DFT results

gahnite (Al₂O₄Zn); GGA-PBEsol; highest phonon frequency at q = 0 for the cell used in the calculation: 754.3 cm⁻¹